Calculated properties

| formula | space group | system | method | remark | result |
|---|---|---|---|---|---|
| 2H-WS2 | P63/mmc, no. 194 | Ni in an interstitial position, at the chemical-potential limit giving the lowest formation energy, Δμ(Ni) = 0 eV (elemental reference) | r2SCAN+rVV10 with HSE06 band edges | a lower state may be missing; the defect may not keep this charge in a larger cell; not checked against measurements | defect formation energy at the valence band maximum (q = +2) 1.11 eV |
| CuAu-ordered GaAlAs2 | P-4m2 | interstitial F, an ordered alloy, in the growth that favours it most, with chemical potentials relative to the elements of -4.75 eV for F | r2SCAN with HSE06 band edges | a lower state may be missing; not checked against measurements | defect formation energy at the valence band maximum (q = +1) 2.37 eV; defect formation energy at the valence band maximum (q = -1) 2.66 eV; defect formation energy E^f for a mid-gap Fermi level 1.74 eV |
| α-Si3N4 | - | Br on the N site, Wyckoff position 6c, coordinated by 3 Si at an average distance of 1.73 Å, most favourable growth conditions, Δμ_Br = -1.15 eV and Δμ_N = -2.23 eV relative to the elemental phases | r2SCAN with HSE06 band edges | not converged with the cell's size; not checked against measurements | defect formation energy at the valence band maximum (q = +2) 0.76 eV; defect formation energy at the valence band maximum (q = +1) 4.31 eV; defect formation energy at the valence band maximum (q = 0) 6.79 eV; defect formation energy at the valence band maximum (q = -1) 10.42 eV; defect formation energy at the valence band maximum (q = -2) 14.41 eV; defect formation energy E^f for a mid-gap Fermi level 6.79 eV |
| zinc-blende InAs | F-43m | interstitial Mn, in the growth that favours it most, with chemical potentials relative to the elements of -0.33 eV for Mn | r2SCAN+rVV10 with HSE06 band edges | a lower state may be missing; not checked against measurements | defect formation energy at the valence band maximum (q = +2) -0.06 eV; defect formation energy E^f for a mid-gap Fermi level 0.37 eV |